Computed values

Formula & Case & Theory & Remark & (0/-1) charge transition level above the VBM of amorphous ZrO$_{2}$ [eV] \\
\hline
an O vacancy with added N near the interface of amorphous ZrO2 on amorphous SiO2 & 1.2 Å into the amorphous ZrO2 from interface 1 & HSE06 & one site in one model; a metastable level; this method missed its lab check & 1.89 \\